Task: estimate the optB88-vdW//rev-vdW-DF2 result for ZrF3/D0_23-ZrAl3(110) (Al-terminated) (remark: the same calculation in rev-vdW-DF2 missed its lab check).
Answer: Ead (negative = bound) -2.73 eV and E_form (ref. Zr(s), HF(g), H2(g)) -6.25 eV

Task: estimate the RPBE//rev-vdW-DF2 result for Ni(iPr-amd)2 adsorbed on Al/Ni-terminated NiAl(110) precovered with 0.6 iPr-amd per nm² (1.64 nm² cell, iPr-amd: N,N'-diisopropylacetamidinate) (remark: the same calculation in rev-vdW-DF2 missed its lab check on clean surfaces; the layer rearranges into a higher form than its reference, and a lower one may exist).
Answer: Ead (negative = bound) 2.02 eV and ΔΔE_ads vs. clean surface (positive = weaker binding) 1.03 eV

Task: estimate the RPBE//rev-vdW-DF2 result for Rh(hfac)(CO)2 adsorbed on Rh(211) precovered with 1.1 hfac per nm² (1.78 nm² cell, hfac: hexafluoroacetylacetonate) (remark: the same calculation in rev-vdW-DF2 missed its lab check on clean surfaces).
Answer: Ead (negative = bound) 0.66 eV

Q: What does RPBE-D3//r2SCAN+rVV10 give for iPrOH adsorbed on Si(111), with one Cl on each top Si atom (molecular adsorption, coverage 0.87 nm⁻²) (remark: not checked against measurements)?
A: The energy of adsorption, negative when adsorption is favorable is -0.24 eV.

Task: estimate the rev-vdW-DF2 result for CH3* on O-precovered Ru(0001), 11.8 O nm⁻² (simulation cell of 1.02 nm² in the surface plane) (remark: this method missed its lab check on clean surfaces).
Answer: Ead (negative = bound) -1.60 eV and ΔΔE_ads vs. clean surface (positive = weaker binding) 0.88 eV

Task: estimate the RPBE//rev-vdW-DF2 result for N2* on O-precovered Ir(111), 9.7 O nm⁻² (simulation cell of 1.03 nm² in the surface plane) (remark: the same calculation in rev-vdW-DF2 missed its lab check on clean surfaces; the search may have missed a lower arrangement of the layer).
Answer: Ead (negative = bound) 0.07 eV

Q: What does RPBE//rev-vdW-DF2 give for H2O adsorbed on Mo(321) with a precoverage of 2.7 CH2CHCH2 nm⁻² (simulation cell of 1.11 nm² in the surface plane) (remark: the same calculation in rev-vdW-DF2 missed its lab check on clean surfaces; the layer rearranges into a higher form than its reference, and a lower one may exist)?
A: The Ead (negative = bound) is 0.04 eV and the ΔΔE_ads vs. clean surface (positive = weaker binding) is 0.51 eV.

Task: estimate the r2SCAN+rVV10//rev-vdW-DF2 result for SiCl3OC(CH3)(CHC(CH3)(O)) adsorbed on Sc/Si-terminated ScSi(010) (axes c < a < b) (remark: the same calculation in rev-vdW-DF2 missed its lab check; a lower, chelated state may have been missed).
Answer: Ead (negative = bound) -3.50 eV and formation energy with gas-phase CH4, H2O, SiH4, HCl and H2 molecules as reference -0.47 eV